{"formula": "Ge₃PbSiSn", "sg": "Cm, #8", "xc": "SevenNet-l3i5 (machine-learned potential)", "volume [Å³/atom]": 27.9}
{"formula": "Al₂Fe₃Si₃", "sg": "P-1, #2", "case": "antimony on the silicon site (6-fold site), 1 in 12", "xc": "PBEsol", "net spin moment of the cell [μB]": 0.991, "largest spin moment on one atom [μB]": 0.298}
{"formula": "YAlO2S", "sg": "P4mm", "case": "neutral O vacancy, 40-atom cell, from the pure elements", "xc": "MACE-MPA-0 (machine-learned potential)", "defect formation energy [eV]": 5.97}
{"formula": "Ag₂AlPd₂ (110) surface", "sg": "I4/mmm, #139", "case": "6.1 Å film", "xc": "HSE06", "work function [eV]": 4.34}
{"formula": "I₄In₂Sr (100) surface", "sg": "C2/m, #12", "case": "12.2 Å film", "xc": "r2SCAN-L", "ionization energy [eV]": 5.79}
{"formula": "Ca₂PPt", "case": "thin film exposing the (010) face, about 9 Å thick (on the ordered crystal's own axes)", "xc": "HISS", "calculated band gap [eV]": 0.00}
{"formula": "Br₂H₂OSZr₂", "sg": "Pm, #6", "xc": "HSE06+D3", "hole mass (harmonic mean over directions) [m_e]": 0.915, "energy of mixing from ZrSHBr and ZrOHBr in the R3m structure [meV/atom]": 6.957}
{"formula": "C₅OZr₆ (010) surface", "sg": "C2/m, #12", "case": "9.9 Å film", "xc": "HSE06", "work function [eV]": 3.40}